Simulation summary

crystal & space group & system & functional & result & measured \\
\hline
Cu2CdSiTeSe3 & Cm & - & DFT-r2SCAN & bulk modulus 63 GPa & - \\
GeH$_{2}$Tb & No. 63 & - & DFT-r2SCAN & calculated density 7.68 g cm⁻³; electronic DOS g(E$_{F}$) 0.197 per eV per atom & - \\
Al$_{5}$HfSiTi & No. 25 & spin-orbit: if heavy & the Boltzmann equation for a metal (r²SCAN, scaled by Ziman's formula, with PBEsol's spin-orbit correction) & phonon-limited resistivity at 77 K from the Ziman formula (r2SCAN, including any spin-orbit correction) 1.32 uOhm cm & - \\
Al$_{2}$LiPS$_{2}$ & No. 58 & - & Boltzmann equation in r²SCAN & Wigner coherence term as a fraction of the total lattice thermal conductivity at 300 K (r2SCAN, Boltzmann transport) 1.05 %; lattice thermal conductivity anisotropy ratio κ$_{max}$/κ$_{min}$ at 300 K (BTE, r2SCAN) 4.35; worst-direction phonon thermal conductivity k$_{ph}$ at 300 K (Boltzmann transport, r2SCAN) 7.33 W m⁻¹ K⁻¹; average phonon broadening relative to mode frequency at 300 K from the BTE with the r2SCAN functional 0.76 %; average κ$_{L}$ (r2SCAN, 300 K) 19.8 W m⁻¹ K⁻¹ & - \\
BaCu$_{30}$O$_{16}$ & No. 21 & temperature: 300 & Boltzmann equation in r²SCAN+U & mean fractional linewidth ⟨Γ/ω⟩ at T = 300 K from the r2SCAN+U phonon Boltzmann equation 4.35 %; coherence fraction κ$_{C}$/κ$_{L}$ at 300 K (r2SCAN+U, BTE) 44.10 % & - \\
orthorhombic Ni$_{3}$Sb & - & - & DFT-r2SCAN & magnetic moment per atom 0.00 μB per atom & - \\
Ge$_{4}$Se$_{3}$Te & No. 160 & - & DFT-HSE06 & calculated min. direct gap 0.39 eV & - \\
O$_{6}$RuTiY & No. 33 & - & DFT-r2SCAN & maximum local magnetic moment 1.47 μB; magnetization 0.00 T; E(lowest non-FM order) − E(FM) -60 meV per magnetic atom & - \\
C$_{12}$Na$_{4}$NiPd & No. 123 & - & DFT-HSE06 & high-frequency dielectric constant 3.99; lowest optical phonon frequency at Γ 63 1/cm; maximum phonon frequency ω$_{max}$ at Γ (with NAC) 2193 1/cm & - \\
Pb2TeI2 & R-3m & (0001) surface & r²SCAN+rVV10 & ionization energy 6.13 eV & - \\
beta1-Cu3Al & Fm-3m & - & DFT-r2SCAN & ΔH$_{f}$ -0.18 eV/atom & Cu3Al (phase not stated): formation enthalpy -16.8 kcal/mol (298 K) \\
L10 FePd(101) slab & - & - & DFT-r2SCAN & surface energy per unit area 1.79 J m-2 & - \\